Calculated properties

When Si substituting for Sb (site 3 of 3) in Ga4AlSb5 in F222 (1 in 15) is calculated with r²SCAN+SOC (remark: doubtful: it includes the strain energy of another functional's geometry), the ΔE$_{sub}$ is 0.55 eV. We ran r2SCAN on Ti$_{5}$V$_{7}$(10-10) in P-3m1 (slab thickness = 12.9 Å) and found that its surface energy per unit area is 1.98 J/m². We ran PBEsol on CaAg$_{4}$P$_{2}$(001) in P4$_{2}$/mnm (slab thickness = 8.2 Å) and found that its N(E) within ~0.2 eV of E$_{F}$ is 0.358 states/eV per atom. When Mo6CdS8 in R-3 is calculated with r2SCAN, the N(E) within ~0.4 eV of E$_{F}$ is 0.541 states/eV per atom. When Sc$_{7}$SnGeTe$_{2}$ in Cm is calculated with PBEsol, the E$_{form}$ is -0.82 eV/atom. We ran PBEsol on Ge substituting for Al in Ga3Al2Sb5 in C2 (1 in 8) and found that its calculated largest gap near E$_{F}$ is 0.256 eV and its calculated electronic gap between occupied and empty levels is 0.000 eV. As measured, Al0.4Ga0.6Sb (alloy, F-43m) has a band gap of 1.16 eV (300 K, cast ingot, p-type 8.6e17 to 2.8e18 cm-3, optical). When Ti$_{2}$NiAs(010) in P2$_{1}$/m (slab thickness = 5.4 Å) is calculated with r2SCAN, the mean distance to the closest neighbouring atom is 2.405 Å, the film thickness (nucleus to nucleus) is 4.046 Å and the shortest interatomic contact is 2.334 Å. We ran TASK on Rb$_{2}$TcBr$_{2}$I$_{4}$(001) in C2/m (slab thickness = 12.6 Å) and found that its N(E) within ~0.2 eV of E$_{F}$ is 1.433 states/eV per atom. When RuBi$_{2}$O$_{6}$ in C2/m is calculated with r2SCAN, the length of lattice vector a is 15.90 Å, the lattice constant b is 3.783 Å and the unit cell dimension c is 8.047 Å. When Y$_{4}$N$_{2}$STe$_{2}$ in C2/m is calculated with PBEsol, the bulk modulus B is 65 GPa. We ran WC on the (11-20) surface of Mn2AuN in R-3m (5.7-Å-thick slab) and found that its total magnetic moment per atom is 1.31 μB/atom. We ran PBEsol on UAsS(001) in P4/nmm (slab thickness = 7.9 Å) and found that its surface energy per unit area is 0.78 J/m². When AgZn$_{2}$AlSe$_{4}$ in I-42m is calculated with PBEsol (remark: without LO-TO splitting), the highest optical phonon frequency at Γ is 355 cm^-1. We ran PBEsol on a neutral vacant F site (next to 1 H and 1 Mn) in K$_{2}$H$_{2}$MnOF$_{5}$ in P2$_{1}$/m (44 atoms per supercell, pure elements as reference) (remark: not the ground state) and found that its E$_{f}$ is 4.03 eV. When a neutral C self-interstitial in Zr$_{4}$SiC$_{2}$ in P2$_{1}$/m (supercell of 28 atoms) is calculated with r2SCAN, the largest displacement of a host atom is 0.239 Å. We ran r2SCAN on the (100) surface of MoPtNi2 in I4/mmm (7.5 Å film) and found that its vacuum work function is 4.97 eV.